[PET-OMat-S (machine-learned potential)] Ag2SiTe3 [Cmc21]: B0 = 38 GPa
[r²SCAN] AgCd2GaO4 [Aem2]: computed band gap Eg = 0.00 eV
[HSE06] MgFe6Ge6 [P6/mmm], neutral germanium vacancy defect (VGe) (site 2 of 3), 39-site supercell: average DOS within approximately ±0.4 eV of the Fermi level = 0.352 states/eV per atom, spin polarisation near the Fermi level = -30.68 %, total spin moment ms of the cell = 47.68 μ_B, maximum atom-resolved spin moment = 2.952 μ_B
[HISS] TiCoNi2Si2 [P21/m], (100) face, 11.4 Å slab (remark: doubtful: it includes the strain energy of another functional's geometry): specific surface energy = 2.06 J/m²
[r²SCAN] Ba2Pt3Zn6 [P-62m], (10-10) face, 6.8 Å slab: work function = 2.63 eV
[rev-vdW-DF2] ordered Zr0.5Ti0.5Pd3 [P63/mmc] (remark: doubtful: it includes the strain energy of another functional's geometry): formation energy = -0.74 eV/atom
[r²SCAN] Cu4MnTe2Se2 [C2]: average DOS within approximately ±0.4 eV of the Fermi level = 0.469 states/eV per atom, spin polarisation near the Fermi level = 30.76 %, maximum atom-resolved spin moment = 3.950 μ_B, enthalpy of mixing ΔH_mix from the I-42m end members Cu4MnSe4 and Cu4MnTe4 = 4.902 meV atom⁻¹
[mTASK] AuCu4In [F-43m], silver at the indium position (AgIn), site fraction 1/4: average DOS within approximately ±0.4 eV of the Fermi level = 0.290 states/eV per atom
[HSE06] YAuO2 [R-3m], (10-10) surface, 10.2 Å film (remark: doubtful: it includes the strain energy of another functional's geometry): specific surface energy = 1.94 J/m²
[PBEsol] Ti3ZnCN [P-3m1], selenium at the carbon position (SeC), site fraction 1/8: ΔE_sub = 1.99 eV
[r²SCAN] FePt3Ni2 [P-1]: net magnetization = 0.99 μB per atom
[vdW-DF3-opt2] Ca2TeCl2 [P-3m1]: V/N = 27.5 A^3/atom
[optB88-vdW] Cs2SeCl6 [Fm-3m], (110) surface, 14.5 Å film: IP = 6.66 eV
[LDA] Mg4AgCu [I422]: computed band gap Eg = 0.00 eV
[PET-MAD-S 1.6 (machine-learned potential)] L21 HfNi2Sn, tantalum at the hafnium position (TaHf), site fraction 1/8: ΔE_sub = 1.14 eV
[PET-OMat-S (machine-learned potential)] Mg8SiSn3 [Pm-3m]: formation energy = -0.16 eV/atom
[HSE06] rock-salt ScN [Fm-3m], Se substituting for Sc, 1 in 27: computed widest DOS gap near the Fermi level EF = 1.002 eV, computed HOMO-LUMO gap = 0.000 eV [measured: undoped ScN (Fm-3m): band gap 0.9 eV]
[optB88-vdW] Mg2Cd3S4Te [R3m], (11-20) face, 4.2 Å slab: IP = 5.95 eV
[BEEF-vdW] SrPd2Zn [C2/m], neutral native zinc interstitial (Zn_i), 36-atom supercell, elemental reference states (remark: doubtful: it includes the strain energy of another functional's geometry): defect formation enthalpy ΔHf = 2.62 eV
[r²SCAN] In2Ga4As3Sb3 [P31m], sulfur at the arsenic position (SAs), site fraction 1/9 (remark: doubtful): ΔE_sub = 0.11 eV
[r²SCAN] Lu8CNO6 [Fm-3m]: formation energy = -2.63 eV/atom
[HISS] MgSc5Ir4 [P4/mmm], (110) surface, 6.6 Å film (remark: doubtful: it includes the strain energy of another functional's geometry): specific surface energy = 1.90 J/m²
[HSE06] ordered Sn0.6Ge0.4Se2 [P-3m1], neutral germanium-on-selenium antisite (GeSe) (site 5 of 5), 45-atom supercell, elemental reference states (remark: doubtful: it includes the strain energy of another functional's geometry): defect formation enthalpy ΔHf = -0.70 eV
[MACE-MPA-0 (machine-learned potential)] Ta4Nb4HfTiC10 [P2/m]: transverse acoustic velocity vT in polycrystalline form = 4.352 km s⁻¹, ΘD (elastic) = 640.9 K